Cu4SnGeS6 (P1), 2 + 2 superlattice | DFT-PBEsol | D_calc 4.706 g/cm³ | average nearest-neighbour interatomic distance 2.269 Å | a 6.494 Å | cell parameter along the b axis 6.499 Å | lattice constant c 12.49 Å | mean Sn–neighbor distance (4 nearest neighbors) 2.454 Å
SiP, sheet | HSE06+BSE | binding energy of the lowest zero-momentum exciton 0.569 eV | lowest bright exciton energy 2.393 eV
cubic TiGaRuIr (F-43m, #216), superlattice period 1 + 1 | DFT (r2SCAN) | cell volume per atom 14 A^3/atom
La2AuZnSiGe (P-6m2), 1 + 1 superlattice | optB88-vdW | computed energy band gap 0.0 eV
tetragonal Hf2Ge (I4/mcm, #140) | DFT (r2SCAN) | E_f -0.7 eV/atom
tetragonal Ce2Co2SiGeH2 (P4mm, #99), superlattice period 1 + 1 | SOGGA11 | computed energy band gap 0.0 eV
orthorhombic Ba2Au2In (Immm, #71) | PET-MAD-S 1.6 (machine-learned potential) | cell volume per atom 31 A^3/atom
tetragonal Y2MoO2 (I4/mmm, #139) | PBEsol+SOC | net magnetization 0.8 μB/atom